{"formula": "trigonal SrGe2", "xc": "r2SCAN", "ρ [g/cm^3]": 5.08, "formation energy ΔE_cp relative to the most competing phases [meV per atom]": -46, "E_coh [eV/atom]": 3.76, "density of states at the Fermi energy [per eV per atom]": 0.09}
{"formula": "AgZn2O(BO3)", "sg": "P1", "xc": "r2SCAN+rVV10", "incompressibility [GPa]": 70}
{"formula": "hexagonal Li2Ni12P7", "sg": "No. 174", "xc": "r2SCAN", "total magnetic moment per atom [μ_B/atom]": 0.00}
{"formula": "tetragonal AgMg2AlTe4", "sg": "No. 121", "xc": "r2SCAN+rVV10", "ρ [g/cm^3]": 4.53, "formation energy ΔE_cp relative to the most competing phases [meV per atom]": 6, "E_coh [eV/atom]": 3.28}
{"formula": "monoclinic CaLa8Ir4", "sg": "No. 12", "case": "(10-1)-oriented surface", "xc": "r2SCAN", "surface energy [J m⁻²]": 0.52}
{"formula": "orthorhombic Ho5CoSb2", "sg": "No. 62", "xc": "r2SCAN+rVV10", "remark": "4f moments left out; the magnetic order is undecided", "largest atom-resolved magnetic moment [μ_B]": 0.56, "saturation magnetization [T]": 0.01, "magnitude of the spin polarisation of the Fermi-level density of states [%]": 32, "FM stabilisation energy against the most favourable competing order [meV per magnetic atom]": 3}
{"formula": "tetragonal Hf3Si2", "sg": "No. 127", "case": "neutral hafnium monovacancy", "xc": "r2SCAN", "change in total supercell magnetisation on introducing a vacancy [μ_B]": 0.00}
{"formula": "orthorhombic KCdCl3", "sg": "No. 62", "case": "(101)-oriented surface", "xc": "r2SCAN+rVV10", "ionization potential [eV]": 7.13}
{"formula": "tetragonal AgHg2GaTe4", "sg": "No. 121", "xc": "a fit to the RPA's screening (on r2SCAN's bands)", "range-separation parameter [Å⁻¹]": 1.13}
{"formula": "tetragonal VNi47Ge16", "sg": "No. 139", "xc": "PBEsol", "incompressibility [GPa]": 218}
{"formula": "tetragonal BaPtAuSn2", "sg": "No. 129", "xc": "RPBE", "DFT-RPBE adsorption energy E_ads of H [eV]": -0.02}
{"formula": "Y2NiIr3", "sg": "R-3m", "xc": "r2SCAN", "total magnetic moment per atom [μ_B/atom]": 0.00}
{"formula": "tetragonal AuInSe2", "sg": "No. 121", "xc": "HSE06", "calculated minimum direct band gap [eV]": 2.64, "calculated E_g^SOC [eV]": 2.25}
{"formula": "triclinic Tl3GeTe3", "sg": "No. 2", "xc": "r2SCAN+rVV10", "ρ [g/cm^3]": 7.51, "formation energy ΔE_cp relative to the most competing phases [meV per atom]": -14, "E_coh [eV/atom]": 2.95, "experimental value": "density 7.61 g/cm³ (experimental density, not X-ray)"}
{"formula": "hexagonal CsZnBi", "sg": "No. 187", "case": "(0001)-oriented surface", "xc": "RPBE", "surface energy [J m⁻²]": 0.21}
{"formula": "cubic ZnPd3P16F48", "sg": "No. 216", "xc": "r2SCAN+rVV10", "remark": "the magnetic order is undecided", "largest atom-resolved magnetic moment [μ_B]": 0.06, "saturation magnetization [T]": 0.02, "magnitude of the spin polarisation of the Fermi-level density of states [%]": 100}